Simulation summary

Formula & Symmetry & Case & Functional & Longest Np bond length in the first coordination shell [Å] & Mean strain normal to the load axis [%] \\
\hline
NpSi2 & C2/c, monoclinic & +1.2% axial strain in the [010] direction & GGA-PBEsol & 3.052 & -0.198 \\